{"compound": "ZnCN2 (zinc carbodiimide)", "space_group": "P6_3/mmc", "method": "EV93", "remark": "doubtful", "hole effective mass (harmonic mean over directions) [m_e]": 1.154}
{"compound": "AlB2N2P", "space_group": "P3m1", "method": "DFT (LDA)", "hole effective mass (harmonic mean over directions) [m_e]": 0.391}
{"compound": "Zr4N4AtI3", "space_group": "P-1", "method": "SOGGA", "hole effective mass (harmonic mean over directions) [m_e]": 0.356}
{"compound": "Li3PTe2S2", "space_group": "Pc", "method": "DFT-PBEsol", "remark": "doubtful", "hole effective mass (harmonic mean over directions) [m_e]": 0.960}
{"compound": "BaSrHfS4", "space_group": "Cmmm", "method": "AK13", "remark": "doubtful", "hole effective mass (harmonic mean over directions) [m_e]": 1.241}
{"compound": "K2CuAuCl6", "space_group": "I4/mmm", "method": "DFT-r2SCAN", "remark": "doubtful: the gap is so narrow that the bands may be inverted", "hole effective mass (harmonic mean over directions) [m_e]": 0.292}
{"compound": "KInC2O6", "space_group": "R-3", "method": "PBEsol+D3(BJ)", "remark": "doubtful", "hole effective mass (harmonic mean over directions) [m_e]": 3.617}
{"compound": "Ca2ZnSO6", "space_group": "R-3", "method": "DFT-PBEsol", "hole effective mass (harmonic mean over directions) [m_e]": 1.891}
{"compound": "CsZnP", "space_group": "P-6m2", "system": "-2.4% uniaxial strain along [1-100]", "method": "DFT-PBEsol", "hole effective mass (harmonic mean over directions) [m_e]": 0.257, "total energy per atom referenced to zero strain [meV per atom]": 4.645, "uniaxial stress σ (positive in tension) [GPa]": -2.213}
{"compound": "Ag2BiGaS4", "space_group": "I-42m", "method": "DFT-r2SCAN", "hole effective mass (harmonic mean over directions) [m_e]": 0.629}
{"compound": "ordered BaSn0.25Ge0.75O3", "space_group": "P1", "system": "+1% biaxial strain in the (001) plane", "method": "DFT-r2SCAN", "hole effective mass (harmonic mean over directions) [m_e]": 3.068, "total energy per atom referenced to zero strain [meV per atom]": 0.903, "mean in-plane normal stress in the tension-positive convention [GPa]": 1.056}
{"compound": "CdH12TeO9", "space_group": "R3", "method": "TASK", "remark": "doubtful", "hole effective mass (harmonic mean over directions) [m_e]": 6.125}
{"compound": "KSrSb", "space_group": "P4/nmm", "method": "DFT-HSE06", "remark": "doubtful", "hole effective mass (harmonic mean over directions) [m_e]": 1.007}
{"compound": "Zn3SSe2", "space_group": "P3m1", "method": "TM", "hole effective mass (harmonic mean over directions) [m_e]": 0.372}
{"compound": "Rb2Hg3Ti2S8", "space_group": "P-1", "method": "DFT-r2SCAN", "remark": "doubtful", "hole effective mass (harmonic mean over directions) [m_e]": 1.396}
{"compound": "GeBr2", "space_group": "P63mc", "method": "r2SCAN+rVV10", "hole effective mass (harmonic mean over directions) [m_e]": 1.639}
{"compound": "ZrSnS2Se2", "space_group": "P3m1", "system": "+2.4% biaxial strain in the (0001) plane, other dimensions held", "method": "r2SCAN+D3(BJ)", "hole effective mass (harmonic mean over directions) [m_e]": 0.775, "total energy per atom referenced to zero strain [meV per atom]": 12.75, "mean in-plane normal stress in the tension-positive convention [GPa]": 3.394}
{"compound": "Sn5Ge3O8", "space_group": "P4mm", "system": "+1.5% biaxial strain in the (001) plane", "method": "r2SCAN+rVV10", "remark": "doubtful: two programs disagree under rev-vdW-DF2", "hole effective mass (harmonic mean over directions) [m_e]": 2.268}
{"compound": "Ba5B3O9F", "space_group": "Cm", "method": "DFT-r2SCAN", "hole effective mass (harmonic mean over directions) [m_e]": 3.452}
{"compound": "Sc2Te3 (scandium sesquitelluride)", "space_group": "R-3c", "method": "DFT (LDA)", "hole effective mass (harmonic mean over directions) [m_e]": 0.140}
{"compound": "C2H6Se6", "space_group": "P2_1/c", "system": "-0.5% uniaxial strain along [010]", "method": "r2SCAN+D3(BJ)", "hole effective mass (harmonic mean over directions) [m_e]": 1.963, "total energy per atom referenced to zero strain [meV per atom]": -0.005, "uniaxial stress σ (positive in tension) [GPa]": -0.048}
{"compound": "C10H8As3O6V", "space_group": "C2", "method": "N12", "remark": "doubtful", "hole effective mass (harmonic mean over directions) [m_e]": 3.747}
{"compound": "Mg2GaVO6", "space_group": "R3", "method": "DFT-PBEsol", "hole effective mass (harmonic mean over directions) [m_e]": 1.210, "G_Hill [GPa]": 72.81, "E_Hill [GPa]": 189.9, "C11 [GPa]": 300.3, "C12 [GPa]": 136.2}
{"compound": "Ca2Ta2O7 (calcium pyrotantalate)", "space_group": "Fd-3m", "system": "-2% biaxial strain in the (001) plane", "method": "DFT-r2SCAN", "hole effective mass (harmonic mean over directions) [m_e]": 1.670, "total energy per atom referenced to zero strain [meV per atom]": 11.23, "mean in-plane normal stress in the tension-positive convention [GPa]": -6.782}